Computed values

We ran PBE on Ba2BiTaO6 (#148) ((0001) biaxial strain, ε = -2%) and found that its lattice strain perpendicular to the (0001) planes is 2.250 %.

We ran PBEsol on α-Ta2C (#164) ((0001) biaxial strain, ε = +1.2%) and found that its lattice strain perpendicular to the (0001) planes is -0.668 %.

When Bi3SbTe6 (R3m) (-1% biaxial strain in the (0001) plane) is calculated with PBE+D3(BJ), the lattice strain perpendicular to the (0001) planes is 1.087 %.

We ran PBE on TaVN2 (P3m1) (-3% biaxial strain in the (0001) plane) and found that its lattice strain perpendicular to the (0001) planes is 2.293 %.

When TmAgGe (#189) ((0001) biaxial strain, ε = -3%) is calculated with LDA, the lattice strain perpendicular to the (0001) planes is 2.869 %.

When TaSiC2 (P63mc) (+1.5% biaxial strain in the (0001) plane) is calculated with PBEsol, the lattice strain perpendicular to the (0001) planes is -0.807 %.

We ran PBEsol on AgIn (#187) ((0001) biaxial strain, ε = +3%) and found that its lattice strain perpendicular to the (0001) planes is -2.496 %.

When 4H-ZnS ((0001) biaxial strain, ε = -1.5%) is calculated with PBE, the lattice strain perpendicular to the (0001) planes is 0.877 %.